Calculated properties

Within hybrid DFT (HSE06), Ta substituting for Ge in MgGeAs2 (I-42d) (1 in 8) (remark: doubtful) is found to have a calculated widest gap near the Fermi level of 0.774 eV.
Within DFT (r2SCAN), a (110)-oriented surface of HfAuIn (I4/mmm) (9.5 Å film) is found to have a mean distance to the nearest neighbour of 2.797 Å, a distance between the film's outermost nuclei of 7.710 Å and a shortest distance between two atoms of 2.727 Å.